Simulation summary

Compound  Space group  Theory  Heat of formation [eV/atom]
Re2H  P-3m1  DFT (PBE)  0.02
Tl2MgNiCl6  P4/mmm  r²SCAN+rVV10  -1.49